[DFT-HSE06] Ti-Co-Ni compound Ti5Co6Ni (C2/m, No. 12), neutral Co vacancy (VCo) (next to 5 Co, 2 Ni and 6 Ti), 24-atom cell, from the pure elements (remark: doubtful: it includes the strain energy of another functional's geometry): formation energy = 0.43 eV